Relaxed structures from a DFT study of these cases:
- an O vacancy with added Se near the interface of amorphous SiO2 on amorphous InGaZnO4
- an O vacancy near the interface of amorphous SiO2 on amorphous InGaZnO4

They can include metastable forms and reference structures, such as a clean host or a free molecule. Learned potentials proposed many of the starting structures, and made any amorphous part.

A periodic cell (Ga20In20O149SeSi35Zn20, charge +2), relaxed in r2SCAN:
245
Lattice="11 0 0 0 11 0 0 0 26.3236" pbc="T T T"
O 6.868 4.525 0.012
Si 9.336 10.067 0.13
O 4.719 10.245 0.15
O 7.637 9.918 0.185
O 6.725 1.86 0.392
O 9.758 0.526 0.547
O 1.55 7.434 0.49
Zn 8.84 2.131 0.573
O 4.641 3.701 0.603
Zn 0.417 5.774 0.615
Ga 6.301 0.121 0.724
O 2.153 2.439 0.75
O 2.058 10.347 0.809
In 5.374 5.769 0.902
O 9.498 6.012 0.996
O 6.511 7.515 1.189
O 10.01 9 1.186
In 8.528 7.593 1.773
Ga 0.985 8.696 1.839
Zn 3.026 3.815 1.96
In 1.925 0.937 2.2
O 9.104 3.188 2.182
O 1.108 4.672 2.181
O 6.113 10.773 2.502
Zn 4.686 9.327 2.596
O 4.327 5.353 2.682
Ga 10.764 3.526 2.84
O 2.819 8.409 2.788
O 0.144 7.394 3.02
O 6.074 2.772 3.179
O 0.795 10.17 3.156
O 3.556 10.896 3.298
O 0.519 1.948 3.379
Zn 7.914 2.322 3.373
O 3.208 2.518 3.487
O 8.21 8.486 3.633
Zn 3.77 6.963 3.722
Ga 5.566 4.433 3.759
Zn 7.446 10.221 3.848
O 7.02 5.568 3.87
Zn 0.939 5.831 3.875
In 5.069 1.158 4.012
Ga 2.338 9.753 4.113
O 8.619 0.742 4.229
O 5.226 8.211 4.215
O 10.46 4.431 4.485
In 10.065 8.094 4.618
In 10.7 0.498 4.661
Zn 6.904 7.349 4.801
O 2.551 6.08 4.957
Ga 2.603 2.139 5.189
In 8.455 4.794 5.178
O 6.238 10.867 5.299
O 1.804 0.494 5.434
O 4.826 4.498 5.451
O 7.314 3.072 5.641
O 8.748 6.823 5.712
O 2.822 8.964 5.679
O 10.675 9.682 5.703
Zn 5.079 9.307 5.918
O 4.303 1.811 5.966
O 0.359 6.91 5.987
In 7.924 1.129 6.348
O 10.112 1.711 6.337
O 1.888 3.479 6.334
Zn 10.876 3.491 6.278
Ga 3.22 4.876 6.284
Ga 2.052 7.463 6.455
Ga 5.704 3.436 6.738
O 6.268 7.9 6.845
O 9.424 4.619 7.135
Ga 10.063 6.399 7.165
In 2.14 10.408 7.253
O 8.316 10.339 7.391
O 3.229 6.343 7.454
Zn 10.145 9.659 7.539
O 4.355 10.098 7.628
Ga 4.584 0.928 7.721
O 6.211 1.781 7.69
O 6.519 4.904 7.721
O 4.016 3.832 7.9
Ga 7.498 8.773 7.881
Zn 5.311 6.575 7.978
O 1.684 8.495 8.088
O 9.168 7.819 8.217
O 2.824 1.196 8.324
Zn 10.378 1.488 8.322
Ga 2.395 2.979 8.446
O 0.406 10.837 8.373
Ga 7.995 4.055 8.546
O 8.547 2.204 8.572
O 0.559 3.107 8.815
O 0.212 6.183 8.833
In 2.289 6.948 9.408
Ga 6.894 1.515 9.537
O 4.526 7.569 9.533
O 6.956 9.189 9.589
Ga 9.666 6.771 9.731
O 5.143 0.692 9.79
Zn 4.857 4.116 9.8
O 9.026 5.008 9.791
In 4.847 9.581 9.823
O 6.665 3.365 9.947
Zn 0.974 9.764 10.036
Ga 10.641 4.078 10.096
O 3.138 3.099 10.26
O 3.516 5.598 10.578
O 2.871 10.166 10.744
O 10.332 10.621 10.674
In 3.195 1.174 10.914
In 8.474 9.73 10.905
O 7.771 0.874 11.091
O 6.375 5.993 11.077
O 1.453 8.078 11.066
O 9.483 7.758 11.191
O 9.846 2.825 11.314
O 0.566 5.069 11.365
Ga 4.745 6.775 11.423
Zn 2.453 4.33 11.58
Ga 10.525 1.127 11.716
In 7.754 3.008 11.828
O 1.276 1.642 11.931
O 4.733 8.574 12.068
O 5.69 2.663 12.396
In 0.183 7.067 12.409
Se 7.467 5.572 12.451
In 2.701 9.086 12.74
O 7.506 9.415 12.72
O 3.61 1.1 12.999
Zn 0.183 4.116 13.079
O 9.825 0.167 13.227
O 4.355 5.853 13.185
Zn 7.827 0.379 13.263
Si 5.084 1.611 13.514
O 2.181 4.437 13.497
O 2.055 7.132 13.543
O 5.934 0.213 13.616
Zn 8.376 7.915 13.604
Ga 5.719 9.299 13.577
O 10.182 5.698 13.709
O 10.254 8.517 13.652
O 8.175 2.263 13.847
O 1.231 10.316 13.756
In 1.748 1.498 14.005
Si 2.921 5.823 14.005
O 10.816 2.615 14.142
In 5.665 4.335 14.126
Si 10.652 10.021 14.078
O 3.991 9.36 14.507
O 6.571 7.98 14.608
O 4.978 2.536 14.814
Si 9.37 2.623 14.907
Si 9.688 5.585 15.261
O 9.023 4.127 15.428
O 8.566 6.753 15.497
O 3.276 5.757 15.574
O 10.191 10.192 15.613
O 6.239 5.462 15.67
Si 6.913 6.883 15.773
O 2.107 2.044 15.873
Si 3.973 9.77 16.109
O 9.478 1.646 16.175
O 10.971 5.742 16.198
O 5.282 10.686 16.291
O 2.647 10.582 16.536
O 7.778 10.762 16.624
Si 9.352 0.104 16.659
Si 2.415 1.102 17.131
O 4.35 3.841 17.052
Si 3.49 5.189 17.092
O 4.147 8.505 17.08
O 6.588 7.491 17.222
Si 6.39 0.252 17.311
O 6.247 1.864 17.392
O 2.002 4.935 17.693
Si 0.503 5.539 17.709
Si 4.911 2.622 17.94
O 3.724 1.521 17.997
O 4.325 6.195 18.049
Si 5.142 7.581 17.966
O 9.93 10.833 18.128
O 1.183 1.144 18.164
O 0.528 7.023 18.351
O 10.483 4.574 18.513
O 6.242 10.645 18.805
Si 10.886 0.784 19.029
O 9.975 2.091 19.335
O 5.32 3.184 19.406
O 5.554 8.175 19.416
O 2.537 8.139 19.713
Si 10.268 3.603 19.793
Si 1.09 7.408 19.806
Si 5.723 9.694 19.995
O 0.337 0.05 20.382
O 3.085 4.068 20.412
O 0.074 8.424 20.546
O 4.221 10.037 20.51
O 0.617 3.523 20.666
Si 4.665 3.919 20.67
O 9.068 4.17 20.746
O 1.265 6.049 20.656
O 5.22 5.429 20.889
Si 3.241 8.85 21.002
Si 1.732 4.576 21.104
Si 0.527 9.773 21.338
O 6.659 9.812 21.301
O 2.057 9.563 21.84
O 3.985 7.682 21.865
O 4.928 3.063 22.016
Si 4.97 6.429 22.134
Si 8.79 3.979 22.325
O 6.438 6.975 22.506
O 7.506 3.044 22.567
O 1.908 4.621 22.703
O 10.654 9.983 22.654
Si 6.629 10.388 22.833
O 5.974 0.865 22.875
O 8.857 8.064 22.907
Si 6.055 2.459 22.995
O 10.142 3.427 23.018
O 8.509 5.413 23.118
Si 7.822 6.899 23.287
O 8.184 10.605 23.257
O 4.352 5.529 23.366
Si 9.358 9.525 23.448
Si 2.899 5.003 23.901
O 5.898 9.409 23.872
O 5.73 2.898 24.527
Si 10.562 3.401 24.587
O 2.303 6.303 24.685
O 0.721 2.303 24.84
O 2.949 3.659 24.83
O 7.553 6.948 24.903
O 9.752 9.468 25.01
O 2.834 9.04 25.065
O 2.98 0.869 25.158
O 10.89 4.879 25.216
O 9.112 3.125 25.312
Si 2.232 2.319 25.446
In 8.694 5.228 25.613
In 6.098 8.437 25.621
Si 2.728 7.516 25.661
Si 3.133 10.414 25.906
Si 5.937 3.183 26.097
O 4.279 7.204 26.131

A periodic cell (Ga20In20O149SeSi35Zn20, charge +3, net moment 1 μB), relaxed in r2SCAN:
245
Lattice="11 0 0 0 11 0 0 0 26.3236" pbc="T T T"
Si 9.337 10.056 0.099
O 7.646 9.98 0.235
O 4.737 10.289 0.17
O 9.845 0.523 0.368
O 6.771 1.906 0.396
Zn 8.91 2.106 0.391
Zn 0.499 5.83 0.507
O 1.605 7.494 0.505
O 4.697 3.727 0.595
Ga 6.299 0.173 0.731
O 2.169 2.503 0.723
O 2.076 10.399 0.799
In 5.454 5.801 0.922
O 9.598 6.026 0.992
O 6.692 7.471 1.151
O 10.046 9.053 1.188
Ga 0.967 8.774 1.848
Zn 3.068 3.883 1.927
In 8.675 7.584 1.885
O 9.199 3.203 1.982
O 1.164 4.767 2.122
In 1.911 1.004 2.164
O 6.084 10.907 2.524
Zn 4.609 9.469 2.604
Ga 10.798 3.628 2.731
O 4.352 5.442 2.693
O 2.729 8.511 2.83
Zn 7.981 2.4 3.142
O 0.029 7.506 3.068
O 0.752 10.302 3.135
O 3.512 10.999 3.328
O 0.565 2.087 3.38
O 6.199 2.919 3.439
O 3.268 2.627 3.471
Zn 3.723 7.066 3.715
O 8.214 8.603 3.669
Ga 5.576 4.593 3.831
Zn 0.922 5.939 3.776
O 7.044 5.718 3.864
Zn 7.43 10.336 3.854
In 5.05 1.279 4.013
Ga 2.263 9.88 4.149
O 8.575 0.913 4.22
O 5.176 8.338 4.188
O 10.435 4.533 4.375
In 10.663 0.637 4.614
Zn 6.871 7.5 4.811
In 10.024 8.186 4.754
O 2.46 6.202 4.943
Ga 2.577 2.236 5.148
In 8.511 5 5.154
O 6.225 0.007 5.317
O 1.761 0.604 5.436
O 4.839 4.706 5.531
O 2.731 9.069 5.708
O 10.68 9.846 5.71
O 8.67 6.984 5.851
Zn 5.025 9.421 5.901
O 4.263 1.943 5.96
O 7.42 3.416 6.118
Zn 10.883 3.555 6.135
O 0.267 7.058 6.139
O 1.857 3.583 6.28
Ga 3.144 5.007 6.253
In 7.827 1.261 6.353
O 10.063 1.791 6.367
Ga 1.977 7.584 6.505
O 6.178 7.997 6.822
Ga 5.609 3.623 6.868
O 9.566 4.737 7.093
In 2.046 10.511 7.28
O 3.206 6.476 7.435
Ga 10.086 6.533 7.44
O 8.18 10.36 7.353
Zn 10.031 10.163 7.452
O 4.284 10.197 7.584
Ga 4.504 1.026 7.685
O 6.091 1.946 7.739
O 3.923 3.976 7.914
Zn 5.228 6.663 7.909
Ga 7.457 8.772 7.883
Ga 8.111 3.997 8.142
O 6.436 4.989 8.057
O 1.63 8.605 8.176
O 2.741 1.31 8.298
Zn 10.339 1.715 8.406
Ga 2.337 3.098 8.445
O 0.337 0.017 8.482
O 8.822 7.55 8.508
O 8.428 2.186 8.565
O 0.403 6.14 8.832
O 0.528 3.226 8.857
In 2.338 7.013 9.45
O 4.533 7.631 9.533
Ga 6.723 1.683 9.577
O 6.904 9.128 9.633
O 5.013 0.758 9.725
O 8.936 4.83 9.662
Zn 4.804 4.198 9.8
Ga 10.814 4.668 9.766
In 4.778 9.675 9.764
Ga 8.201 6.511 9.886
Zn 0.818 9.644 9.956
O 3.055 3.138 10.277
O 6.438 3.36 10.344
O 2.71 10.121 10.538
In 2.999 1.149 10.737
O 3.638 5.646 10.662
O 10.224 10.474 10.836
In 8.22 9.978 10.984
O 7.484 0.904 11.111
O 6.732 6.384 11.127
O 1.362 8.034 11.123
O 0.641 4.97 11.447
Ga 4.864 6.941 11.369
O 9.677 2.645 11.525
O 9.16 6.807 11.509
Zn 2.543 4.353 11.675
Ga 10.51 1.014 11.848
O 4.8 8.797 11.96
O 1.268 1.595 12.088
In 7.611 2.853 12.052
Se 7.931 5.913 12.53
In 0.252 6.896 12.472
O 3.741 0.529 12.609
In 2.735 9.235 12.626
Zn 10.747 3.778 12.689
O 7.575 9.421 12.896
O 5.654 2.61 13.01
O 4.616 6.444 13.171
O 9.87 0.109 13.423
Si 4.875 1.239 13.518
O 2.962 4.496 13.566
O 2.075 7.133 13.588
O 10.33 8.438 13.624
Ga 5.71 9.187 13.605
O 9.998 5.503 13.664
Zn 7.884 0.275 13.825
O 5.962 0.096 13.877
O 1.303 10.273 13.85
O 8.259 2.185 14.047
Si 3.25 6.093 13.958
Zn 8.461 8.117 14.033
In 1.817 1.476 14.158
O 10.927 2.717 14.244
Si 10.746 9.922 14.153
O 3.998 9.255 14.531
In 4.865 3.857 14.593
O 3.966 1.919 14.706
O 6.566 7.937 14.758
O 6.428 5.146 14.854
Si 9.511 2.563 15.042
Si 9.672 5.445 15.281
O 8.516 6.583 15.527
O 3.594 5.883 15.573
Si 6.829 6.532 15.562
O 9.105 4.004 15.677
O 10.214 9.958 15.692
O 1.604 1.689 16.139
O 10.998 5.784 16.098
Si 4.017 9.598 16.141
O 9.692 1.504 16.23
O 5.316 10.51 16.39
O 7.832 10.784 16.479
O 2.72 10.385 16.666
Si 9.441 10.985 16.693
O 4.43 3.828 16.83
O 4.254 8.277 17.02
Si 3.498 5.198 17.064
O 6.402 6.706 17.094
O 6.181 1.809 17.24
Si 6.452 0.194 17.266
Si 2.32 0.851 17.285
O 1.997 4.816 17.468
Si 0.524 5.501 17.605
O 3.651 1.553 17.927
Si 4.878 2.57 17.86
Si 5.177 7.342 17.949
O 4.192 6.067 18.222
O 9.893 10.711 18.198
O 0.63 6.963 18.272
O 10.528 4.539 18.427
O 1.32 0.678 18.535
O 6.476 10.652 18.785
Si 10.842 0.63 19.161
O 10.071 2.05 19.224
O 5.816 8.111 19.221
O 5.287 3.227 19.265
O 2.608 8.121 19.584
Si 10.32 3.561 19.712
Si 1.181 7.369 19.729
Si 5.886 9.618 19.889
O 4.349 9.963 20.264
O 3.119 3.978 20.453
O 0.176 8.373 20.495
O 0.654 3.515 20.605
Si 4.71 3.889 20.627
O 9.099 4.096 20.646
O 1.383 6.017 20.574
O 10.989 10.991 20.623
O 5.246 5.408 20.818
Si 3.317 8.867 20.843
Si 1.766 4.548 21.098
O 6.717 9.728 21.257
Si 0.562 9.689 21.38
O 2.165 9.663 21.644
O 4.043 7.703 21.73
O 5.071 3.003 21.922
Si 4.988 6.427 22.052
Si 8.849 3.949 22.241
O 6.448 6.963 22.437
O 7.616 2.962 22.527
O 1.89 4.66 22.701
O 6.1 0.812 22.849
O 8.88 7.994 22.81
O 10.888 9.663 22.828
Si 6.784 10.347 22.777
O 10.232 3.463 22.926
Si 6.16 2.411 22.959
O 8.514 5.376 22.983
O 8.375 10.565 23.069
Si 7.838 6.844 23.203
O 4.345 5.541 23.273
Si 9.432 9.399 23.422
Si 2.916 5.037 23.881
O 6.112 9.389 23.874
O 5.799 2.883 24.483
Si 10.615 3.465 24.5
O 2.382 6.332 24.717
O 0.762 2.363 24.797
O 3.004 3.688 24.797
O 7.588 6.89 24.819
O 9.617 9.311 25.017
O 3.011 0.908 25.148
O 10.93 4.944 25.137
O 2.89 9.076 25.064
O 9.15 3.193 25.2
Si 2.264 2.361 25.419
In 8.743 5.268 25.623
In 6.244 8.432 25.635
Si 2.801 7.561 25.688
Si 3.161 10.456 25.904
Si 5.98 3.213 26.056
O 4.354 7.26 26.169
O 6.91 4.546 26.299

A periodic cell (Ga20In20O149SeSi35Zn20), relaxed in r2SCAN:
245
Lattice="11 0 0 0 11 0 0 0 26.3236" pbc="T T T"
Si 9.329 10.03 0.112
O 4.76 10.269 0.095
O 7.633 9.931 0.167
O 9.776 0.508 0.408
O 6.737 1.864 0.369
O 1.563 7.449 0.536
Zn 8.864 2.108 0.614
O 4.644 3.721 0.585
Zn 0.462 5.751 0.642
Ga 6.309 0.136 0.723
O 2.169 2.471 0.76
O 2.118 10.4 0.83
In 5.409 5.777 0.92
O 9.551 5.991 1.012
O 6.641 7.454 1.177
O 10.01 9.007 1.202
In 8.641 7.535 1.917
Ga 0.974 8.682 1.934
Zn 3.03 3.853 2
In 1.954 0.969 2.233
O 9.127 3.152 2.196
O 1.118 4.699 2.232
O 6.129 10.764 2.489
O 4.357 5.375 2.687
Zn 4.69 9.345 2.678
O 2.773 8.419 2.846
Ga 10.753 3.558 2.901
O 6.093 2.807 3.103
O 0.044 7.423 3.095
O 0.821 10.22 3.159
O 3.586 10.904 3.324
O 0.556 1.99 3.422
Zn 7.961 2.41 3.514
O 3.24 2.522 3.481
Ga 5.64 4.466 3.74
O 8.238 8.498 3.704
Zn 3.758 6.97 3.753
Zn 7.484 10.245 3.843
O 7.093 5.58 3.941
In 5.117 1.196 3.979
Zn 0.86 5.859 3.987
O 8.696 0.712 4.217
O 5.235 8.197 4.207
Ga 2.337 9.801 4.174
O 10.405 4.475 4.515
In 10.75 0.515 4.709
In 10.043 8.109 4.802
Zn 6.918 7.372 4.864
O 2.545 6.087 4.983
Ga 2.667 2.188 5.208
O 6.244 10.889 5.256
O 1.893 0.529 5.445
O 4.88 4.491 5.421
O 7.409 2.939 5.462
In 8.373 4.86 5.491
O 2.886 8.971 5.7
O 10.896 9.692 5.744
O 8.708 6.89 5.874
Zn 5.095 9.372 5.92
O 4.385 1.873 5.962
O 0.347 6.901 6.066
Zn 10.956 3.552 6.247
O 1.974 3.53 6.345
Ga 3.326 4.93 6.313
In 8.008 1.087 6.358
O 10.195 1.759 6.359
Ga 2.065 7.471 6.476
Ga 5.782 3.358 6.646
O 6.297 8.013 6.828
O 9.629 4.648 7.24
O 8.466 10.264 7.185
In 2.178 10.426 7.274
O 6.885 4.69 7.39
O 3.378 6.422 7.431
Ga 10.164 6.486 7.466
Zn 10.284 9.58 7.611
O 4.361 10.201 7.627
O 6.294 1.755 7.681
Ga 4.607 1.022 7.751
O 4.119 3.85 7.897
Ga 7.633 8.77 7.858
Zn 5.305 6.872 8.048
O 1.644 8.509 8.058
O 2.842 1.276 8.332
O 9.286 7.934 8.309
Zn 10.475 1.526 8.354
O 0.478 10.873 8.419
Ga 2.441 3.064 8.457
Ga 8.137 3.946 8.532
O 8.607 2.112 8.601
O 0.602 5.996 8.689
O 0.617 3.123 8.855
In 2.33 7.026 9.441
O 4.293 7.88 9.49
O 6.969 9.486 9.467
Ga 6.937 1.538 9.578
Ga 10.942 4.609 9.736
O 9.103 5.005 9.745
O 6.519 6.608 9.661
O 5.123 0.868 9.815
Zn 4.901 4.11 9.768
In 4.849 9.791 9.828
O 6.719 3.417 9.957
Zn 0.963 9.843 10.106
O 3.133 3.21 10.299
Ga 8.178 6.433 10.444
O 3.831 5.663 10.549
O 10.282 10.683 10.653
O 2.879 10.231 10.797
In 3.047 1.266 10.914
In 8.48 9.724 10.883
Ga 5.158 6.912 11.006
O 1.411 8.137 11.078
O 7.77 0.93 11.158
O 9.265 7.681 11.202
O 0.727 5.155 11.309
O 9.763 2.938 11.52
Ga 10.376 1.196 11.723
Zn 2.685 4.525 11.706
O 1.163 1.636 11.913
In 7.705 3.103 11.936
O 4.807 8.493 12.037
In 0.102 7.015 12.293
Se 7.098 5.722 12.502
O 5.678 2.71 12.559
In 2.697 8.97 12.722
O 7.496 9.395 12.698
Zn 0.005 3.969 12.808
O 3.54 1.173 12.978
O 9.786 0.127 13.224
Zn 7.784 0.37 13.239
O 4.138 5.484 13.301
O 5.866 0.148 13.539
Si 5.027 1.542 13.544
O 1.982 7.029 13.522
Zn 8.367 7.823 13.488
Ga 5.738 9.225 13.539
O 1.938 4.309 13.56
O 10.157 5.622 13.636
O 10.246 8.478 13.595
O 1.225 10.28 13.731
O 8.106 2.216 13.933
In 1.665 1.543 13.976
Si 10.646 9.979 14.036
Si 2.72 5.673 14.08
O 10.768 2.577 14.166
In 5.421 4.189 14.303
O 3.99 9.297 14.47
O 6.6 8.006 14.672
O 4.907 2.319 14.937
Si 9.345 2.581 14.939
Si 9.697 5.521 15.191
O 9.017 4.086 15.461
O 8.595 6.7 15.49
O 6.251 5.423 15.612
O 10.193 10.144 15.59
O 3.078 5.727 15.665
Si 6.952 6.834 15.746
O 2.036 1.945 15.891
Si 3.986 9.696 16.069
O 9.475 1.605 16.219
O 10.981 5.666 16.159
O 5.277 10.637 16.271
O 2.662 10.482 16.548
Si 9.353 0.049 16.635
O 7.772 10.721 16.605
O 4.309 3.816 17.031
O 4.197 8.424 17.026
Si 2.397 1.002 17.119
Si 3.407 5.148 17.142
O 6.615 7.353 17.24
Si 6.384 0.213 17.279
O 6.231 1.826 17.389
Si 0.452 5.48 17.686
O 1.948 4.858 17.802
Si 4.877 2.576 17.905
Si 5.16 7.501 17.941
O 3.705 1.469 17.971
O 4.286 6.145 18.071
O 9.91 10.764 18.118
O 1.205 1.005 18.205
O 0.477 6.973 18.322
O 10.418 4.542 18.509
O 6.245 10.604 18.779
Si 10.866 0.708 19.022
O 9.991 2.042 19.31
O 5.267 3.144 19.377
O 5.554 8.13 19.388
O 2.504 8.112 19.651
Si 10.249 3.555 19.781
Si 1.063 7.369 19.762
Si 5.714 9.652 19.959
O 0.255 0.002 20.413
O 4.202 9.997 20.448
O 3.066 4.01 20.476
O 0.053 8.377 20.523
O 1.268 6.027 20.629
O 0.593 3.512 20.666
Si 4.654 3.864 20.668
O 9.043 4.082 20.744
O 5.212 5.375 20.864
Si 3.225 8.809 20.937
Si 1.707 4.561 21.12
Si 0.507 9.713 21.335
O 6.627 9.784 21.281
O 3.974 7.642 21.796
O 2.053 9.521 21.791
O 4.963 3 21.997
Si 4.957 6.392 22.095
Si 8.789 3.919 22.332
O 6.426 6.929 22.464
O 7.527 2.959 22.589
O 1.856 4.665 22.722
O 10.684 9.876 22.689
Si 6.639 10.333 22.826
O 5.977 0.807 22.917
O 8.843 8.002 22.858
Si 6.063 2.405 23.012
O 10.148 3.4 23.034
O 8.488 5.362 23.077
O 8.209 10.55 23.199
O 4.324 5.513 23.329
Si 7.804 6.843 23.256
Si 9.351 9.443 23.439
Si 2.876 5.023 23.91
O 5.952 9.322 23.86
O 5.721 2.889 24.522
Si 10.57 3.403 24.607
O 2.338 6.327 24.725
O 2.944 3.672 24.818
O 0.732 2.308 24.853
O 7.551 6.9 24.867
O 9.696 9.349 25.006
O 2.999 0.894 25.15
O 2.839 9.057 25.091
O 10.913 4.888 25.21
O 9.13 3.137 25.346
Si 2.243 2.334 25.463
In 8.711 5.236 25.649
Si 2.748 7.543 25.714
In 6.166 8.431 25.663
Si 3.162 10.443 25.915
Si 5.942 3.186 26.096
O 4.304 7.239 26.184
O 6.877 4.522 26.319

A periodic cell (Ga20In20O149SeSi35Zn20), relaxed in r2SCAN:
245
Lattice="11 0 0 0 11 0 0 0 26.3236" pbc="T T T"
O 4.773 10.288 0.044
Si 9.33 10.072 0.117
O 7.638 9.965 0.177
O 9.783 0.544 0.443
O 6.741 1.886 0.399
O 1.555 7.475 0.508
Zn 8.852 2.138 0.612
O 4.662 3.742 0.58
Zn 0.462 5.778 0.592
Ga 6.294 0.153 0.727
O 2.18 2.498 0.731
O 2.124 10.431 0.802
In 5.414 5.793 0.923
O 9.554 6.014 0.988
O 6.649 7.466 1.15
O 10.007 9.029 1.188
In 8.639 7.557 1.899
Ga 0.929 8.702 1.904
Zn 3.002 3.877 1.979
In 1.908 0.995 2.193
O 9.045 3.222 2.186
O 1.072 4.723 2.191
O 6.065 10.77 2.485
O 4.304 5.4 2.666
Zn 4.632 9.361 2.694
O 2.725 8.443 2.822
Ga 10.696 3.599 2.85
O 6.007 2.824 3.14
O 10.973 7.456 3.076
O 0.749 10.232 3.128
O 0.453 2 3.316
O 3.525 10.919 3.314
O 3.147 2.53 3.44
Zn 7.866 2.465 3.48
Zn 3.676 6.981 3.743
O 8.17 8.532 3.669
Ga 5.556 4.491 3.761
O 7.016 5.612 3.889
Zn 0.804 5.891 3.918
Zn 7.411 10.269 3.856
In 5.044 1.194 3.997
Ga 2.262 9.833 4.143
O 8.571 0.797 4.219
O 5.152 8.205 4.245
O 10.369 4.509 4.481
In 10.653 0.586 4.648
In 9.972 8.163 4.777
O 2.435 6.12 4.934
Zn 6.843 7.388 4.863
Ga 2.568 2.205 5.168
In 8.397 4.911 5.348
O 6.171 10.876 5.27
O 1.769 0.549 5.381
O 4.768 4.555 5.423
O 7.3 3.104 5.539
O 2.689 8.996 5.689
O 8.605 6.931 5.824
O 10.614 9.813 5.755
O 4.273 1.885 5.909
Zn 5.034 9.307 5.959
O 0.221 6.974 6.067
In 7.931 1.195 6.346
O 10.115 1.824 6.306
O 1.87 3.552 6.273
Zn 10.871 3.618 6.297
Ga 3.177 4.968 6.285
Ga 1.927 7.508 6.493
Ga 5.64 3.468 6.693
O 6.212 7.93 6.925
O 9.465 4.73 7.22
In 2.004 10.466 7.236
O 3.128 6.412 7.422
O 8.197 10.453 7.445
Ga 10.017 6.574 7.456
O 6.145 1.803 7.597
O 6.587 4.871 7.597
Zn 10.063 9.76 7.629
O 4.254 10.139 7.568
Ga 4.503 0.961 7.662
O 3.998 3.886 7.885
Ga 7.521 8.794 7.892
O 1.557 8.591 8.126
O 2.736 1.255 8.184
Zn 10.358 1.622 8.339
Zn 5.525 6.608 8.262
O 9.217 8.056 8.258
O 8.489 2.205 8.448
Ga 2.38 3.024 8.433
O 0.325 10.96 8.443
Ga 7.947 4.006 8.554
O 0.421 6.098 8.696
O 0.545 3.211 8.756
Ga 6.82 1.476 9.392
In 2.27 6.977 9.379
O 4.294 7.674 9.498
Ga 10.785 4.665 9.628
O 6.857 9.092 9.601
O 5.02 0.733 9.677
In 4.777 9.632 9.739
Zn 4.829 4.098 9.809
O 8.95 5.017 9.755
O 6.621 3.301 9.931
Zn 0.922 9.686 9.994
O 3.112 3.051 10.234
O 6.227 6.155 10.244
O 3.468 5.56 10.569
O 2.845 10.134 10.737
O 7.619 0.684 10.849
O 10.318 10.41 10.835
Ga 7.954 6.14 10.858
In 8.384 9.659 10.918
In 3.133 1.143 10.965
O 1.382 8.026 11.061
O 0.479 4.994 11.31
Ga 4.76 6.745 11.273
O 9.705 2.536 11.413
Zn 2.317 4.279 11.515
O 9.026 7.51 11.459
Ga 10.562 0.952 11.837
O 1.266 1.649 11.947
In 7.658 2.577 11.858
O 4.768 8.488 12.045
In 0.151 6.949 12.339
O 5.632 2.479 12.404
Zn 10.458 3.902 12.622
In 2.705 8.976 12.713
O 7.555 9.465 12.839
Se 7.782 4.958 12.871
O 3.548 1.02 13.056
O 4.496 5.753 13.099
O 9.893 0.057 13.393
O 2.145 6.931 13.407
Si 5.041 1.467 13.549
O 2.415 4.199 13.453
Zn 8.464 7.845 13.489
Ga 5.756 9.162 13.545
O 5.911 0.103 13.681
O 10.335 8.391 13.671
O 1.327 10.142 13.736
Zn 7.894 0.165 13.811
O 10.453 5.561 13.756
Si 3.039 5.67 13.898
In 1.873 2.054 13.976
O 8.182 2.058 14.101
O 10.817 2.66 14.086
In 5.645 4.206 14.14
Si 10.791 9.88 14.121
O 6.661 7.739 14.44
O 4.075 9.199 14.52
O 4.924 2.423 14.835
Si 9.471 2.538 14.995
Si 9.826 5.482 15.248
O 3.384 5.63 15.49
O 8.667 6.622 15.485
O 9.177 4.032 15.568
O 6.294 5.328 15.687
Si 7.017 6.732 15.685
O 10.34 10.016 15.691
O 2.054 2.046 15.963
Si 4.048 9.701 16.08
O 9.765 1.545 16.237
O 0.07 5.738 16.223
O 5.383 10.591 16.285
O 2.74 10.55 16.471
O 7.897 10.789 16.475
Si 9.51 0.006 16.658
Si 3.588 5.144 17.036
Si 2.453 1.028 17.118
O 4.399 3.766 17.057
O 6.662 7.474 17.079
O 4.197 8.482 17.118
Si 6.507 0.198 17.247
O 6.305 1.8 17.38
O 2.112 4.968 17.696
Si 0.597 5.531 17.711
Si 4.957 2.542 17.93
Si 5.258 7.536 17.89
O 3.774 1.443 17.986
O 4.46 6.14 17.974
O 1.268 0.935 18.214
O 9.933 10.747 18.188
O 0.576 7.013 18.366
O 10.605 4.549 18.538
O 6.454 10.562 18.739
Si 10.927 0.701 19.051
O 10.078 2.059 19.305
O 5.716 8.104 19.348
O 5.359 3.102 19.405
O 2.617 8.122 19.666
Si 10.347 3.565 19.791
Si 1.177 7.387 19.799
Si 5.87 9.628 19.917
O 3.124 3.978 20.431
O 4.354 9.995 20.379
O 0.299 0.026 20.462
O 1.376 6.022 20.629
O 0.186 8.391 20.585
O 0.66 3.501 20.719
Si 4.708 3.851 20.663
O 9.116 4.106 20.72
O 5.241 5.373 20.864
Si 3.351 8.852 20.92
Si 1.793 4.55 21.116
O 6.754 9.778 21.255
Si 0.628 9.744 21.373
O 4.076 7.683 21.798
O 2.198 9.611 21.764
O 4.981 3.011 22.017
Si 5.03 6.409 22.087
Si 8.836 3.957 22.305
O 6.511 6.939 22.415
O 7.55 3.029 22.563
O 1.96 4.667 22.711
O 10.831 9.864 22.751
Si 6.757 10.358 22.787
O 6.073 0.823 22.868
O 8.921 8.041 22.854
Si 6.112 2.422 23.001
O 10.173 3.406 23.021
O 8.566 5.404 23.055
O 8.331 10.604 23.133
Si 7.875 6.883 23.235
O 4.404 5.558 23.349
Si 9.443 9.479 23.432
O 6.085 9.348 23.832
Si 2.953 5.047 23.91
O 5.767 2.869 24.522
Si 10.593 3.423 24.591
O 2.376 6.341 24.715
O 0.767 2.34 24.823
O 3.001 3.694 24.814
O 7.59 6.929 24.841
O 9.712 9.404 25.014
O 3.019 0.918 25.122
O 2.847 9.077 25.069
O 10.927 4.916 25.178
O 9.16 3.152 25.343
Si 2.274 2.361 25.437
In 8.719 5.253 25.625
In 6.189 8.452 25.642
Si 2.761 7.568 25.704
Si 3.171 10.467 25.889
Si 5.958 3.203 26.092
O 4.313 7.273 26.189
O 6.888 4.545 26.299
